Calculated properties

Within PBE0@PBE, Cd$_{2}$SSe (space group P3m1, No. 156) is found to have a calculated largest E$_{g}$ near the Fermi energy of 2.475 eV and a calculated occupied-unoccupied gap of 2.475 eV.

Within DFT (LDA), SnBiSbTe4 (space group R3m) is found to have a calculated largest E$_{g}$ near the Fermi energy of 0.233 eV and a calculated occupied-unoccupied gap of 0.233 eV.

GaAlSb$_{2}$ (gallium aluminum antimonide) (space group Cm, No. 8) was studied in PBE+D3, where its calculated largest E$_{g}$ near the Fermi energy equals 0.677 eV and its calculated occupied-unoccupied gap equals 0.677 eV.

Neutral Li in an interstitial position in potassium metaniobate (KNbO$_{3}$) (space group Pm, No. 6) (supercell of 30 atoms) was studied in DFT (PBEsol) (remark: doubtful: a reported test of magnetic order or of stability may not show what is said of it), where its calculated largest E$_{g}$ near the Fermi energy equals 1.754 eV.

Within hybrid DFT (HSE06), Sn$_{3}$Si$_{8}$Ge (space group P31m, No. 157) is found to have a calculated largest E$_{g}$ near the Fermi energy of 0.390 eV and a calculated occupied-unoccupied gap of 0.390 eV.

O-site N in α-quartz silicon(IV) oxide (1/18 substitution) was studied in DFT (r2SCAN), where its calculated largest E$_{g}$ near the Fermi energy equals 3.703 eV and its calculated occupied-unoccupied gap equals 1.758 eV. As measured, undoped SiO2 (quartz, P3121) has a band gap of 9.0 eV (approximate).

GeSi$_{3}$ (space group Pmma, No. 51) was studied in mBJ, where its calculated largest E$_{g}$ near the Fermi energy equals 1.125 eV and its calculated occupied-unoccupied gap equals 1.125 eV.

Within DFT (PBEsol), Sc3InN4 (space group C2/m) is found to have a calculated largest E$_{g}$ near the Fermi energy of 0.654 eV and a calculated occupied-unoccupied gap of 0.654 eV.

BaPbTi2O6 (space group I4mm) was studied in DFT (PBEsol), where its calculated largest E$_{g}$ near the Fermi energy equals 1.906 eV and its calculated occupied-unoccupied gap equals 1.906 eV.

Within hybrid DFT (HSE06), TaNb$_{2}$BiO$_{10}$ (tantalum niobium bismuth oxide) (space group Amm2, No. 38) is found to have a calculated largest E$_{g}$ near the Fermi energy of 2.642 eV and a calculated occupied-unoccupied gap of 2.642 eV.

Within HSE06@PBE, a neutral Si-on-Ge antisite (site 5 of 7) in Ge7Si3 (space group R3m) (30-atom cell) is found to have a calculated largest E$_{g}$ near the Fermi energy of 1.002 eV and a calculated occupied-unoccupied gap of 1.002 eV.

Within PBEsol+D3(BJ), a neutral O interstitial in In2Al2PAs3 (space group R3m) (32-atom cell) is found to have a calculated largest E$_{g}$ near the Fermi energy of 0.744 eV and a calculated occupied-unoccupied gap of 0.744 eV.